{"formula": "TaWS3Se", "sg": "P3m1", "xc": "vdW-DF-cx", "remark": "doubtful", "density of states within about 0.4 eV of the Fermi energy [states/eV per atom]": 0.343}
{"formula": "trigonal Zr3CN2", "sg": "#164", "case": "neutral interstitial nitrogen, 36-atom cell, from the pure elements", "xc": "PET-MAD-S 1.6 (machine-learned potential)", "E_f [eV]": 1.88}
{"formula": "trigonal Al4Te2SeS", "sg": "#156", "case": "zinc on the aluminum site (site 2 of 4), 1 in 16", "xc": "DFT (PBEsol)", "remark": "doubtful: it includes the strain energy of another functional's geometry", "substitutional energy [eV]": 0.73}
{"formula": "triclinic ordered NbAs0.5P0.5", "sg": "#1", "case": "titanium on the niobium site (site 2 of 4), 1 in 12", "xc": "r²SCAN+rVV10", "remark": "doubtful: it includes the strain energy of another functional's geometry", "substitutional energy [eV]": -0.05}
{"formula": "Al5P2As3", "sg": "R3m", "case": "neutral Al-on-P antisite (site 2 of 2), 70-atom cell", "xc": "r2SCAN meta-GGA", "total magnetic moment per cell [Bohr magnetons]": 2, "maximum spin magnetic moment on a single atom [Bohr magnetons]": 0.255}
{"formula": "tetragonal AgCuSn", "sg": "#139", "xc": "DFT (PBEsol)", "remark": "without LO-TO splitting", "highest-frequency Γ mode without LO–TO splitting [cm-1]": 182}
{"formula": "monoclinic In4Al2As5Sb", "sg": "#8", "case": "neutral arsenic vacancy defect (site 4 of 5), 36-atom cell, from the pure elements", "xc": "DFT (PBEsol)", "remark": "doubtful", "E_f [eV]": 2.44}
{"formula": "(110)-oriented NbRuSb half-Heusler surface", "case": "8.7 Å film", "xc": "HSE06@PBE", "IP [eV]": 4.43}
{"formula": "monoclinic NbP2 (niobium diphosphide)", "sg": "#12", "xc": "MACE-MPA-0 (machine-learned potential)", "cell volume per atom [Å^3/atom]": 15.9}
{"formula": "orthorhombic Rb4PCl", "sg": "#31", "xc": "DFT (PBEsol)", "minimum optical phonon frequency ω_min at the Γ point (imaginary modes negative) [cm-1]": 29.14}
{"formula": "AgAl3", "sg": "Cmmm", "case": "neutral Al vacancy (next to 2 Ag and 10 Al), 32-atom cell, Ag-rich", "xc": "PET-MAD-S 1.6 (machine-learned potential)", "E_f [eV]": 0.71}
{"formula": "(11-20)-oriented hexagonal RuPt surface", "sg": "#187", "case": "8.2 Å film", "xc": "DFT-LDA", "remark": "doubtful: it includes the strain energy of another functional's geometry", "E_surf [J m-2]": 2.86}